First-principles data

## perovskite-type PbTiO3, stress-free, space group P4mm
r²SCAN+rVV10 results
remark: not checked against measurements; functionals give different forms of the perovskite cell
Ti-site ECoN: 4.7
maximum Ti displacement from the ideal position: 0.35 Å
maximum O displacement from the ideal position: 0.01 Å

## rutile TiO2 (P4_2/mnm), Ag-on-Ti substitution
G₀W₀@r²SCAN + r²SCAN relaxation energies results
remark: less sure for a partly filled d or f shell; a charge may not be stable; the host's gap is unsure; not converged with the cell's size; not checked against measurements
trap level Et − Ev (+1/0): 0.50 eV

## InGaZnO4 (R3m) with Sb on 6.25% of the Zn sites (7.7×10²⁰ cm⁻³), crystal with Ga and Zn in separate layers, periodic array of neutral dopants, at the undoped r2SCAN lattice, site symmetry m, no spin-orbit coupling
DFT-r2SCAN results
remark: not checked against measurements; one dopant per cell can't show mixed charge states
n/ND: 1

## complexation reaction [BiCl2(H2O)6]⁺ + Cl⁻ → [BiCl3(H2O)3] + 3 H2O in water
r²SCAN-D4/SMD//B3LYP-D4 with 12 explicit outer waters results
remark: the same calculation in ωB97M-V/SMD missed its lab check; the method's mean absolute error on like measurements is 1.9 log units
base-10 logarithm of the binding constant K at 25 °C: 1.9

## gaseous IrOBr, name: bromooxoiridium
ωB97X-D3(BJ) results
internuclear separation R(Ir–O): 1.655 Å
internuclear separation R(Ir–Br): 2.291 Å
∠Br–Ir–O: 152 °

## aqueous-phase scission of the germanium–oxygen bond in Ge(OH)3-OGe(OH)3 (a molecular model for GeO2) by the H2PO4⁻ ion, 3 further explicit waters, etchant at 1 mol/L, associative path
ωB97M-V/SMD//B3LYP-D4 results
remark: this method missed its lab check; the change with temperature is unreliable
activation free energy at 80 °C (largest rise from the reactants or any earlier minimum): 37.4 kJ/mol
log10 of the Eyring rate constant per bond (s⁻¹) at 80 °C and 1 M etchant: 7.3
activation free energy at 160 °C (largest rise from the reactants or any earlier minimum): 56.4 kJ/mol
log10 of the Eyring rate constant per bond (s⁻¹) at 160 °C and 1 M etchant: 6.2

## fluorinated β-Ga2O3(010), with 11.6 F per nm², ligand transfer F* + AlCl(CH3)2 → CH3* + AlFCl(CH3), which hands CH3 to a top Ga atom (originally bonded to 3 F and 2 O), 1.37 nm² cell
r²SCAN+rVV10 results
remark: the surface is metastable, as it has a lower form
ZPE contribution to the adsorption energy of the unreacted adsorbed state: 0 eV
zero-point contribution to the reaction energy with reactants and products both at infinite separation: 0.06 eV

## the gas-phase dissociative electron attachment e⁻ + CoCl3 → CoCl2⁻ + Cl
r²SCAN-D4//ωB97X-D3(BJ) results
remark: not checked against measurements
thermochemical onset at 0 K: 0.01 eV

## Si (Fd-3m) with As on 0.781% of the Si sites (3.9×10²⁰ cm⁻³), periodic array of neutral dopants, at the undoped r2SCAN lattice, no spin-orbit coupling
LAK on r²SCAN geometries results
remark: not checked against measurements
change in VBM energy due to doping, with the host atom cores as reference: -0.025 eV
spectral weight retained by the valence band edge: 99 %
percentage contribution of arsenic to the valence band maximum (VBM): 0.6 %
shift of the conduction band minimum on doping, referenced to the host atomic cores: -0.042 eV
conduction-band-edge spectral weight after doping: 95 %
As share of the CB edge: 3.0 %

## cubic Rh (Fm-3m), Os substituting for Rh at the unstable stacking fault for 1/6[11-2] slip on (111)
RPBE on r²SCAN geometries results
remark: not checked against measurements
E_seg at the site nearest the fault plane, negative for binding: 0.094 eV
segregation energy at the lowest-energy site near the fault (negative = bound): -0.054 eV

## the gas-phase dissociation FeF(CO)⁺ → Fe(CO)⁺ + F
ωB97M-V//ωB97X-D3(BJ) results
remark: not checked against measurements; unsure, as CCSD(T) disagrees
reaction energy for dissociation at 0 K: 4.30 eV

## gas-phase dissociative electron attachment e⁻ + AuMe2 → AuMe + CH3⁻
CCSD(T)//ωB97X-D3(BJ) results
remark: not checked against measurements
thermochemical onset at 0 K: 0.93 eV

## monoclinic InAl7N8 (Cm), Mo at an interstitial site, an ordered alloy
r²SCAN with HSE06 band edges results
remark: a lower state may be missing; less sure for a partly filled d or f shell; an unsure finite-size correction; the host's gap may be too narrow
trap level Et − Ev (+4/+3): 0.71 eV
trap depth Ec − Et (+4/+3): 3.82 eV
trap level Et − Ev (+3/+2): 1.87 eV
trap depth Ec − Et (+3/+2): 2.66 eV
trap level Et − Ev (+2/+1): 2.75 eV
trap depth Ec − Et (+2/+1): 1.78 eV

## slab model of the antipolar orthorhombic Pbca HfO2 (001) surface (free-standing, 6 cation layers), indexed on a 10.0 × 5.2 × 5.0 Å cell, at +1.5% biaxial strain, bare
one-shot HSE06 on r²SCAN+rVV10 orbitals and geometries results
remark: not checked against measurements; the k-mesh can miss a band edge
mean electron affinity χ of the two faces, referenced to the bulk conduction band minimum: 2.13 eV

## α-cristobalite SiO2(101) slab with single (Q3) silanols at a coverage of 4.9 nm⁻², C atom (in a molecule with no bond to the surface; bonded to 2 H, C and Ru; one of 2 alike) of intact adsorbed (2,4-dimethylpentadienyl)(ethylcyclopentadienyl)ruthenium, coverage 0.61 per nm²
r²SCAN ΔSCF on r²SCAN+rVV10 geometries results
remark: not checked against measurements
core-level C 1s binding-energy shift (relative to C bonded to 2 H, C and Ru in gaseous Ru(EtCp)(dmpd)): 0.11 eV
initial-state part of the C 1s shift (relative to C bonded to 2 H, C and Ru in gaseous Ru(EtCp)(dmpd)): 0.77 eV
final-state (screening) part of the C 1s shift (relative to C bonded to 2 H, C and Ru in gaseous Ru(EtCp)(dmpd)): -0.66 eV

## the reactant complex of the gas-phase reaction HfCl4 + B(OH)(OSiH3)2 → Hf(OB(OSiH3)2)Cl3 + HCl, singlet; second reactant: a molecular model of boron's hydroxyl; surface modeled: silica
ωB97X-D3(BJ) results
H–Cl separation for the bond created by the reaction: 2.63 Å
Mayer bond order of the new H–Cl bond made by the reaction: 0.03

## aqueous reaction with reactants H2O2 and SiH2(OH)(GeH3) and products H2O and SiH2(OH)(OGeH3), undissociated molecules at 1 mol/L in pure water, no explicit solvent
PBE0-D3(BJ)/SMD//B3LYP-D4 results
remark: checked against only a few measurements
change in Gibbs energy on reaction at 25 °C: -439.8 kJ/mol

## ZrI4 adsorbed on Si-terminated ZrSi2(021) (axes c < a < b)
detailed balance with unit sticking on RPBE//rev-vdW-DF2 results
remark: the same calculation in rev-vdW-DF2 missed its lab check on binding energies; some starts fell apart, so it may be short-lived
log10 k_des(200 °C) in s⁻¹: 11.9
log10 k_des(300 °C) in s⁻¹: 12.8
log10 k_des(400 °C) in s⁻¹: 13.4

## clean W(110) single-crystal surface, ordered monolayer of the phosphonic acid C2H7O3P (R-PO(OH)2 → RPO3H* + ½ H2, R = ethyl)
BEEF-vdW on rev-vdW-DF2 geometries results
remark: this kind of calculation missed its lab check
surface coverage that minimizes the energy per molecule (out of 3.54, 4.04 and 4.72): 3.54 molecules/nm²

## 4H-SiC (P63mc), interstitial H next to interstitial O, 4H polytype, charge -1, Cs symmetry, local vibrational mode: the highest of 4, mainly a stretch of Si-H
HSE06 at r²SCAN's lattice results
remark: the structure may be metastable in r2SCAN
harmonic vibrational frequency: 2139 cm^-1

## W_Ru at the Σ3 (112)[1-10] STGB in CsCl-type RuAl, one solute atom per 0.87 nm²
DFT-r2SCAN results
remark: not checked against measurements; the host has moments that may be an artifact
solute-induced change in the work of separation per solute atom in the Rice-Wang model, lowest-energy site on either fracture surface (negative = embrittling): -0.57 eV
ΔW_sep (solute at its lowest-energy fracture-surface site): -0.10 J/m2
FS segregation energy of the solute from a substitutional site in bulk RuAl, minimum-energy site on either fracture surface (negative = bound): -1.26 eV

## cubic NiAl (Pm-3m), in shear on (110) along [1-11], other stresses relaxed
DFT-PBEsol results
remark: the same calculation in r2SCAN missed its lab check
ideal shear strength (first maximum of the true stress): 9.25 GPa

## wurtzite GaN, defect pair of the N vacancy and the Ga vacancy, charge +1, spin 1/2, about C1 symmetry, nucleus: N with 4 Ga at 1.95 Å, 2.98 Å from the atom with the most spin
PBEsol on HSE06 geometries results
¹⁴N Fermi contact hyperfine constant: 2.91 MHz
dipolar hyperfine coupling T of ¹⁴N (A∥ = A_iso + 2T): 2.35 MHz
e²Qq/h (¹⁴N): -0.11 MHz
net unpaired spin inside the atomic Voronoi polyhedron: 0.043 electrons

## 3R-MoS2, Zr-on-Mo substitution, with the pure elements as reservoirs
DFT-HSE06 results
remark: a hybrid suits this metal reservoir poorly; not checked against measurements
defect formation enthalpy with the Fermi energy at midgap: -1.31 eV
thermodynamically stable charge state at EF = E_VBM + Eg/2: -2 e
E_f(q = -1, EF = E_VBM): -0.52 eV
E_f(q = -2, EF = E_VBM): 0.03 eV

## gaseous InHCl2⁻, doublet, anion of: dichlorohydridoindium
ωB97X-D3(BJ) results
vibrational zero-point energy: 0.193 eV

## bixbyite In2O3 (Ia-3), Be-on-In substitution, charge -1, on the In site with 6 O at 2.13 to 2.23 Å, atom: In with 6 O at 2.09 to 2.23 Å, 4.1 Å from the defect
HSE06 ΔSCF on r²SCAN geometries results
remark: such values missed their lab check, which had only other elements
In 3d binding energy shift with respect to the corresponding site in the pristine bulk: -0.73 eV
In 3d binding energy minus its site-averaged value in the defect-free lattice: -0.78 eV

## single PtS2 sheet on a polar monolayer Ga2S3 substrate of the α-In2Se3 structure type, 1×1 on 1×1 cells, the polar layer strained to fit, the polar layer's dipole away from PtS2, which lies on its sixfold side
HSE06 on r²SCAN+rVV10 geometries results
remark: not checked against measurements
valence band edge vs. the vacuum level above the top surface (at 0.27 of the way along Γ→K): -6.922 eV
layer-resolved VBM weight (layer 1, numbered bottom to top): 14 %
layer-resolved VBM weight (layer 2, numbered bottom to top): 86 %
E_CBM at M w.r.t. the vacuum above the top surface: -4.817 eV
layer-resolved CBM weight (layer 1, numbered bottom to top): 97 %
layer-resolved CBM weight (layer 2, numbered bottom to top): 3 %

## monoclinic HfZrO4 (Pc), C-on-O substitution, an ordered alloy, in its lowest form at each charge
DFT-HSE06 results
remark: the supercell may bias an open shell's anisotropy; not checked against measurements
(+3/+2) charge transition level above the VBM at -1.5% hydrostatic volume change: 2.895 eV
(+3/+2) charge transition level above the VBM at +1.5% hydrostatic volume change: 2.992 eV
defect level E(+3/+2) − Ev, (001) biaxial strain of -2%: 2.737 eV
Fermi level above EV at which the stable charge state changes between +3 and +2, at -1% strain under uniaxial stress along [100]: 2.896 eV
Fermi level above EV at which the stable charge state changes between +3 and +2, at +1% strain under uniaxial stress along [100]: 2.980 eV

## gas-phase reaction WCl4 + H2 → WHCl3 + HCl
ωB97M(2)//PBE0-D3(BJ) results
remark: not checked against measurements; oxidative addition wasn't searched
apparent enthalpy barrier of the single step at 298 K, relative to infinitely separated reactants: 120.4 kJ/mol

## single N-for-O substitution in an amorphous oxide with cation composition In:Ga:Zn = 2:1:2, at an O site originally bonded to Zn at 2.01 Å, In at 2.08 Å, In at 2.19 Å, In at 2.24 Å
DFT-HSE06 results
remark: a learned potential made the glass; not checked against measurements, and a related check on crystals missed; a single hole may be bound too weakly; one site in one model
effective U of the defect: -0.79 eV

## the reaction BO* → B* + O* on Al/Sc-terminated Al3Sc(111)
harmonic transition-state theory on RPBE//rev-vdW-DF2 results
remark: the surface itself rearranges; an adsorbed atom has sunk below the surface; the saddle has no imaginary mode on a rigid slab
log₁₀(k_−1/s⁻¹), reverse step, per site with θ = 1 for each reacting adsorbate, T = 300 °C: 0.9

## dissociation of SiHCl2⁻ into SiCl2⁻ and H in the gas phase
ωB97M-V//ωB97X-D3(BJ) results
remark: not checked against measurements
reaction energy for dissociation at 0 K: 3.19 eV